Simulation summary

Q: What does PBEsol+DMFT at 600 K with no U on the anions, paramagnetic, at long wavelengths give for RbNa7Co2O6 (space group C2/m, no. 12)?
A: The zero-frequency electronic refractive index n(0) within DMFT is 1.901.

Q: What does PBEsol+DMFT at 600 K with no U on the anions, paramagnetic, at long wavelengths give for Fe2GeO4 (space group Fd-3m, no. 227)?
A: The zero-frequency electronic refractive index n(0) within DMFT is 2.082.

Task: estimate the r2SCAN+DMFT at 600 K with no U on the anions, paramagnetic, at long wavelengths result for Co3Cr4(PO4)6 (space group P-1, no. 2).
Answer: zero-frequency electronic refractive index n(0) within DMFT 1.829

Measurements on FePO4 (heterosite, Pnma) find a refractive index of 1.91 (at 589 nm, greatest principal value, natural mineral, may contain Mn).
Q: What does PBEsol+DMFT at 600 K with no U on the anions, paramagnetic, at long wavelengths give for FePO4 (space group Imma, no. 74) (double counting: following, bands: pbesol, kelvin: 600, wavelength: 633)?
A: The zero-frequency electronic refractive index n(0) within DMFT is 1.69.